At the r2SCAN+rVV10 level, a vacuum-separated HfO₂ (1̄01) slab containing 8 cation layers and constructed from the monoclinic structure (space group P21/c) (with 3 adsorbed HCl per face in a 35 Å² surface unit cell) (remark: the same calculation in HSE06 missed its lab check; some molecules are loosely bound and turn easily; sensitive to the arrangement of H; the k-mesh can miss a band edge) shows a depth of the bulk valence band maximum below the average of the two surface vacuum levels of 7.99 eV.